{"compound": "La₈As₃PS₄", "space_group": "R3̄m", "system": "neutral arsenic-on-sulfur antisite (As(S)) (site 2 of 2), relative to the pure elements, supercell of 32 atoms", "method": "DFT (PBEsol)", "energy of formation [eV]": 1.4}
{"compound": "La₂RuAlO₆(112̄0)", "space_group": "R3̄", "system": "t_film = 11.1 Å", "method": "DFT (PBEsol)", "magnetic moment [μ_B/atom]": 0.1}
{"compound": "SrMgCu₂Zn₂(112̄0)", "space_group": "P3̄m1", "system": "t_film = 4.3 Å", "method": "HSE06 hybrid DFT", "remark": "doubtful", "electronic density of states near the Fermi level (within about 0.2 eV) [states/eV per atom]": 0.505}
{"compound": "La₈Pt₂Se₂Te₃S", "space_group": "C2/m", "method": "HSE06 hybrid DFT", "electronic density of states near the Fermi level (within about 0.4 eV) [states/eV per atom]": 0.540}
{"compound": "Ti₄AlN₃ MAX phase", "method": "r2SCAN meta-GGA", "length of lattice vector a [angstrom]": 2.985, "lattice parameter c [angstrom]": 23.41, "experiment": "a = 2.99, c = 23.37 Å"}
{"compound": "Sn₃Ge₃STe₅", "space_group": "P1", "system": "neutral tin vacancy (V(Sn)) (next to 6 Te), supercell size: 24 atoms", "method": "HSE06 hybrid DFT", "calculated largest energy gap near the Fermi level [eV]": 0.473, "calculated HOMO-LUMO gap [eV]": 0.000}
{"compound": "Zr₂Ni₃Sn₂(112̄0)", "space_group": "R3m", "system": "t_film = 4.3 Å", "method": "r2SCAN meta-GGA", "electronic density of states near the Fermi level (within about 0.2 eV) [states/eV per atom]": 1.107}
{"compound": "ScNi₂Ge₂(1 0 0)", "space_group": "I4/mmm", "system": "t_film = 3.9 Å", "method": "DFT (PBEsol)", "calculated band gap [eV]": 0.0}
{"compound": "AlIn₂GaPAs₃", "space_group": "Cm", "method": "r2SCAN meta-GGA", "average volume per atom [Å3/atom]": 25}
{"compound": "BaMg₂Ge₂(1 0 0)", "space_group": "I4/mmm", "system": "t_film = 9.2 Å", "method": "r2SCAN meta-GGA", "average nearest-neighbor distance [angstrom]": 2.803, "film thickness measured between the outermost atomic centers [angstrom]": 7.049, "shortest interatomic distance [angstrom]": 2.505}
{"compound": "YPtAg₂(1 0 0)", "space_group": "I4/mmm", "system": "t_film = 4.0 Å", "method": "N12", "remark": "doubtful: it includes the strain energy of another functional's geometry", "surface energy γ [J/m²]": 1.3}
{"compound": "Ag₈Cu(0001)", "space_group": "P3̄1m", "system": "t_film = 20.8 Å", "method": "DFT (PBEsol)", "surface energy γ [J/m²]": 1.0}
{"compound": "GaAl₂As₃(1 0 0)", "space_group": "Pmn2₁", "system": "t_film = 6.0 Å", "method": "HSE06 hybrid DFT", "electron affinity χ [eV]": 4.8}
{"compound": "VNi₃Se₄", "space_group": "P4̄3m", "system": "manganese on the vanadium site (Mn(V)), 1/4 substitution", "method": "r2SCAN meta-GGA", "remark": "doubtful: the cells may be in different spin or electronic states, so their differences needn't come from the stated change", "relative variation of the volume per atom [%]": 0.586}
{"compound": "Ba₅Ca(0 1 0)", "space_group": "Amm2", "system": "t_film = 8.5 Å", "method": "DFT-LDA", "remark": "doubtful: the cells may differ in a second way, such as a distortion that only some of them made, so their differences needn't come from the stated change", "electronic density of states near the Fermi level (within about 0.2 eV) [states/eV per atom]": 0.955}
{"compound": "FeB₂(101̄0)", "space_group": "P6₃/mmc", "system": "t_film = 4.8 Å", "method": "DFT (PBEsol)", "surface energy γ [J/m²]": 2.7}
{"compound": "NbS₂", "space_group": "R3m", "system": "two-dimensional crystal, N = 2 layers", "method": "HSE06+D3(BJ)", "electronic density of states near the Fermi level (within about 0.2 eV) [states/eV per atom]": 0.517}
{"compound": "Y₂TaPt₄Ge₃", "space_group": "C222", "system": "copper on the platinum site (Cu(Pt)) (site 3 of 3), 1/12 substitution", "method": "DFT (PBEsol)", "electronic density of states near the Fermi level (within about 0.4 eV) [states/eV per atom]": 0.559}
{"compound": "CN", "space_group": "Pnnm", "system": "arsenic on the carbon site (As(C)), 1/16 substitution", "method": "LAK", "net spin magnetic moment per cell [Bohr magnetons]": 1, "highest spin moment of any atom [Bohr magnetons]": 0.223}
{"compound": "CaScSe₂(1 1 0)", "space_group": "P4/mmm", "system": "t_film = 14.0 Å", "method": "MACE-MPA-0 (machine-learned potential)", "surface energy γ [J/m²]": 0.3}
{"compound": "SiWO₅", "space_group": "C2/c", "system": "gallium on the silicon site (Ga(Si)), 1/4 substitution", "method": "r2SCAN meta-GGA", "length of lattice vector a [angstrom]": 7.542, "length of lattice vector b [angstrom]": 7.420, "lattice parameter c [angstrom]": 7.380, "mean distance between the dopant and its 4 nearest neighbours [angstrom]": 1.808, "relative variation of the volume per atom [%]": 1.948}
{"compound": "TiNbGe", "space_group": "P4/nmm", "system": "scandium on the titanium site (Sc(Ti)), 1/8 substitution", "method": "PET-OMat-S (machine-learned potential)", "substitutional energy [eV]": 0.7}
{"compound": "ZrTi₅Sn₂", "space_group": "Pmm2", "method": "r2SCAN meta-GGA", "average distance from Zr to its 12 nearest neighbors [angstrom]": 3.018}
{"compound": "TaRuRhGe", "system": "(100) film, about 8 Å thick", "method": "SCAN+rVV10", "electronic density of states near the Fermi level (within about 0.2 eV) [states/eV per atom]": 0.700}